Simulation summary

compound, space group, theory, remark, total energy minus that of the P-3m1 configuration in which 10% of pairs are unlike [meV per atom]
ZrNbCAs, No. 156, r2SCAN meta-GGA, doubtful, 10.44